At the GFN1-xTB (tight binding) level, the point defect Al_Sn in Mo₃SnS₆Se₂ [No. 156] (site fraction 1/4) shows an electronic density of states near the Fermi level (within about 0.4 eV) of 0.275 states/eV per atom.
According to DFT-HSE06, the neutral point defect V_S (site 1 of 2) in Zn₆S₅Se [No. 157] (cell size N_atoms = 36) has a calculated widest band gap in the vicinity of the Fermi level of 2.901 eV and a calculated E_LUMO − E_HOMO of 2.901 eV.
At the DFT-PBEsol level, Pb substituting for Sn in SrSn2 [P-3m1] (1 in 18) shows a substitutional energy of 0.29 eV.
According to DFT-PBEsol, Mn₂Fe (100) [No. 12] (4.3 Å slab) has an electronic density of states near the Fermi level (within about 0.2 eV) of 1.588 states/eV per atom.
According to r²SCAN+D4, Ag₃Cu₂ (110) [No. 139] (7.9 Å slab) has an electronic density of states near the Fermi level (within about 0.2 eV) of 0.263 states/eV per atom.
According to PBEsol+SOC, the (010) surface of CoNiB [Fdd2] (4.6 Å film) has a surface formation energy of 2.63 J m-2.
At the HISS level, SrMg₂Rh (112̄0) [No. 160] (6.9 Å slab) shows an electronic density of states near the Fermi level (within about 0.2 eV) of 0.472 states/eV per atom.
At the DFT-r2SCAN level, ordered SrSe₀.₇₅Te₀.₂₅ [No. 47] shows a bulk modulus B of 42 GPa.
At the PBEsol+D3(BJ) level, ordered MgGe₀.₅Si₀.₅O₃ (010) [No. 14] (10.1 Å slab) shows a calculated energy gap of 2.74 eV.
According to r²SCAN+rVV10, the (0001) surface of Co3Ga4 [R-3m] (12.8 Å film) has an electronic density of states near the Fermi level (within about 0.2 eV) of 0.645 states/eV per atom.
According to DFT-r2SCAN, the neutral point defect Ru_W in WMoRuRh [No. 47] (cell size N_atoms = 32) has an average outward displacement of the defect's nearest neighbors of -0.027 angstrom and a largest displacement of a host atom of 0.053 angstrom.
According to rMS-RPBEl, Ta₃Te₂ [No. 139] has an electronic density of states near the Fermi level (within about 0.4 eV) of 0.562 states/eV per atom.
According to DFT-HSE06, the point defect Cu_Pt (site 1 of 4) in Pt₉Zn₂Sn [No. 123] (site fraction 1/18) (remark: doubtful: it includes the strain energy of another functional's geometry) has a substitutional energy of 0.05 eV.
At the SOGGA level, Tl₂Cu₂SnSe₄ [No. 42] (remark: doubtful: it includes the strain energy of another functional's geometry) shows a ΔEf of -0.24 eV per atom.
At the DFT-r2SCAN level, the point defect Mo_Fe (site 3 of 4) in Fe₄Co₇Pt₃ [No. 99] (Mo doping level: 25%) shows an electronic density of states near the Fermi level (within about 0.4 eV) of 0.627 states/eV per atom, an electron spin polarization in an energy window around EF of -41.83 %, a cell spin magnetic moment of 21.92 μ_B and a largest local spin magnetic moment μ_spin of 2.884 μ_B.
At the SCAN+rVV10 level, Ge substituting for Ga (14-fold site) in Ti4NbGa3 [I4/mmm] (1 in 12) shows an electronic density of states near the Fermi level (within about 0.4 eV) of 0.618 states/eV per atom.